Simulation summary

We ran r2SCAN+rVV10 on the (11-20) surface of MgZn3Te4 (space group P3m1) (6.5 Å film) and found that its valence band maximum below the vacuum level is 5.81 eV.
We ran optB88-vdW on the (110) surface of In2AlAs3 (space group Cmc2_1) (t_film = 8.2 Å) and found that its valence band maximum below the vacuum level is 5.43 eV.
We ran r2SCAN+D3(BJ)-ATM+SOC on a sheet of Sn2Se3Te (space group Pm) (2 layers) (remark: doubtful) and found that its valence band maximum below the vacuum level is 5.74 eV.
When the (010) surface of LaTeO4F (space group C2/m) (t_film = 7.6 Å) is calculated with SG4, the valence band maximum below the vacuum level is 7.17 eV.
We ran GGA-PBEsol on the (11-20) surface of Hf2CSe (space group R3m) (t_film = 5.1 Å) and found that its valence band maximum below the vacuum level is 3.56 eV.
We ran rev-vdW-DF2 on the (110) surface of lead hafnate (PbHfO3) (space group C2/m) (t_film = 14.9 Å) and found that its valence band maximum below the vacuum level is 5.02 eV.
When the (11-20) surface of SrSn2As2 (space group R-3m) (t_film = 8.4 Å) is calculated with r²SCAN, the valence band maximum below the vacuum level is 3.99 eV.
We ran HISS on As_{P} in a sheet of NaAlP2Se6 (7.14% As doping) (remark: doubtful: the step to a band edge, which was taken from another method's bands, may not hold here) and found that its valence band maximum below the vacuum level is 7.13 eV.
When the (110) surface of Pb2CdSnTe4 (space group P4mm) (9.5 Å film) is calculated with DFT-LDA, the valence band maximum below the vacuum level is 4.60 eV.
We ran rVV10 on an ultrathin sheet of Sc2CF2 (space group P-3m1) (N = 4 layers) and found that its valence band maximum below the vacuum level is 5.10 eV.
We ran HSE12s on the (11-20) surface of ThCu2P2 (space group P-3m1) (t_film = 7.9 Å) and found that its valence band maximum below the vacuum level is 3.93 eV.
We ran HSE on the (100) surface of Sr2BeP2 (space group Cmc2_1) (t_film = 5.9 Å) and found that its valence band maximum below the vacuum level is 4.15 eV.
When the (11-20) surface of Cs2AgAuTe2 (space group P-6m2) (t_film = 9.5 Å) is calculated with GGA-PBEsol, the valence band maximum below the vacuum level is 4.09 eV.
We ran r²SCAN on the (001) surface of copper(II) hexafluorozirconate (CuZrF6) (space group C2/m) (t_film = 12.4 Å) and found that its valence band maximum below the vacuum level is 8.01 eV.
When the (10-10) surface of YbAuSb (space group P6_3mc) (t_film = 16.1 Å) is calculated with r²SCAN (remark: 4f levels left out), the valence band maximum below the vacuum level is 4.16 eV.
When the (100) surface of Cs2CuAuCl6 (space group I4/mmm) (t_film = 7.1 Å) is calculated with r²SCAN, the valence band maximum below the vacuum level is 6.16 eV.
We ran HSE12 on the (010) surface of Mg2Zn2S3Te (space group Cm) (t_film = 8.0 Å) and found that its valence band maximum below the vacuum level is 6.77 eV.
When the (001) surface of LiYS2 (space group I41/amd) (11.0 Å film) is calculated with GGA-PBEsol, the valence band maximum below the vacuum level is 4.95 eV.
We ran HSEsol on the (001) surface of zinc diarsenide (ZnAs2) (space group P4_32_12) (t_film = 14.5 Å) and found that its valence band maximum below the vacuum level is 5.18 eV.
We ran optB88-vdW on the (11-20) surface of Sn2Ge3C (space group P3m1) (7.9 Å film) and found that its valence band maximum below the vacuum level is 4.35 eV.
We ran HSE12s on the (110) surface of HgZnTe2 (space group I-42d) (t_film = 8.9 Å) and found that its valence band maximum below the vacuum level is 5.59 eV.
We ran r²SCAN on the (110) surface of InGaP2 (space group Pmc2_1) (t_film = 10.3 Å) and found that its valence band maximum below the vacuum level is 5.39 eV.
We ran GGA-PBEsol on the (110) surface of AcOH (space group F-43m) (8.3 Å film) and found that its valence band maximum below the vacuum level is 4.10 eV.
We ran r2SCAN+D3(BJ) on the (11-20) surface of In2Ga2BAs5 (space group R3m) (t_film = 6.0 Å) and found that its valence band maximum below the vacuum level is 4.79 eV.
When the (100) surface of tetragonal potassium borohydride (t_film = 11.6 Å) is calculated with LAK, the valence band maximum below the vacuum level is 6.84 eV.
When the (100) surface of scandium tantalate (ScTaO4) (space group Pmn2_1) (t_film = 3.9 Å) is calculated with HSE, the valence band maximum below the vacuum level is 8.69 eV.
When the (100) surface of Cs3Ag2Cl3Br2 (space group I4/mmm) (t_film = 7.7 Å) is calculated with r²SCAN, the valence band maximum below the vacuum level is 5.30 eV.
When a (010) surface slab of Cu2SiS3 (~11 Å thick, indexed on the ordered crystal's axes, outermost S replaced by Se) is calculated with GGA-PBEsol, the valence band maximum below the vacuum level is 4.40 eV.
We ran HSEsol on an ultrathin sheet of MgSnSi2O6 (space group R3) (N = 3 layers) (remark: doubtful) and found that its valence band maximum below the vacuum level is 3.28 eV.
We ran DFT-LDA on the (100) surface of Ga3PAs2 (space group C2) (17.8 Å film) and found that its valence band maximum below the vacuum level is 5.20 eV.
When the (100) surface of Ga3Al2P5 (space group C2) (t_film = 12.9 Å) is calculated with DFT-LDA, the valence band maximum below the vacuum level is 4.97 eV.
We ran r2SCAN+D3(BJ) on a sheet of ZrSSe (space group P2/m) (3 layers) and found that its valence band maximum below the vacuum level is 6.20 eV.